Computed values

Calculations on Zn2ScSbO6 (R3) with DFT (r2SCAN) yield a per-axis rms displacement of Zn atoms from equilibrium at 0 K of 0.044 Å, a per-axis rms displacement of Sc atoms from equilibrium at 0 K of 0.040 Å, a per-axis rms displacement of Sb atoms from equilibrium at 0 K of 0.028 Å and a per-axis rms displacement of O atoms from equilibrium at 0 K of 0.055 Å. With DFT (r2SCAN), we obtain for SrZrTeO6 (P312) a 298 K rms displacement ⟨u_c²⟩^(1/2) of strontium atoms of 0.080 Å, an rms displacement of Sr perpendicular to c at 298 K of 0.097 Å, a 298 K rms displacement ⟨u_c²⟩^(1/2) of zirconium atoms of 0.103 Å, an rms displacement of Zr perpendicular to c at 298 K of 0.068 Å, a 298 K rms displacement ⟨u_c²⟩^(1/2) of tellurium atoms of 0.080 Å and an rms displacement of Te perpendicular to c at 298 K of 0.065 Å. With r²SCAN + spin-orbit coupling, we obtain for free carriers (electrons) in BaPd(SO4)2 (C2/m) a Seebeck coefficient (1e+18 cm⁻³ doping, 600 K) of -766 μV K⁻¹, a Seebeck coefficient (1e+19 cm⁻³ doping, 600 K) of -568 μV K⁻¹, a Seebeck coefficient (1e+20 cm⁻³ doping, 600 K) of -368 μV K⁻¹ and a Seebeck coefficient (1e+21 cm⁻³ doping, 600 K) of -162 μV K⁻¹. Calculations on LaSF (P4/nmm) (at 300 K) with DFT (r2SCAN) yield a lattice thermal conductivity along the a axis within a single 100 nm grain of 3.6 W/(m K), a lattice thermal conductivity κ_L of an individual 100 nm crystallite along the b axis of 3.6 W/(m K) and a lattice contribution to the thermal conductivity along c within one grain of size 100 nm of 3.3 W/(m K). With r²SCAN+U, we obtain for CaCrP2O7 (P-1) (at 300 K) a lattice thermal conductivity along the a axis within a single 100 nm grain of 2.0 W/(m K), a lattice thermal conductivity κ_L of an individual 100 nm crystallite along the b axis of 2.8 W/(m K) and a lattice contribution to the thermal conductivity along c within one grain of size 100 nm of 1.4 W/(m K). With hybrid DFT (HSE06), we obtain for potassium octafluorotantalate (K3TaF8) (P6_3mc) an electronic part of the relative permittivity (ε_el) of 2.07, an index of refraction (n) of 1.44, a birefringence Δn of 0.004, a reflectivity below the band gap of 0.033 and an electronic polarisability of 11.5 Å³ per formula unit. With DFT (r2SCAN), we obtain for Nd2AlO3N (I4mm) a nearest-neighbour bond length d(Al–O) of 1.86 Å, a nearest-neighbour bond length d(Al–N) of 2.02 Å, a nearest-neighbour bond length d(Nd–N) of 2.37 Å and a nearest-neighbour bond length d(Nd–O) of 2.39 Å. Calculations on Ni9Ge2S2 (I-4m2) with DFT (r2SCAN) yield an energy below which phonons contribute half of the electrical resistivity at 77 K of 14 meV.